MACE-MPA-0+D3(BJ) (machine-learned potential) gives In3Ga3P2Sb2As2 (C2) an average volume per atom of 26.6 Å3/atom. PET-OMat-S (machine-learned potential) predicts that Ta2IrAl3 (P63/mmc) has an average volume per atom of 15.5 Å3/atom. GGA-PBEsol predicts that CoCuSnBi (P3m1) has an average volume per atom of 18.3 Å3/atom. HSE06 gives ordered Sc0.5Ga0.5N (Cm) an average volume per atom of 12.5 Å3/atom.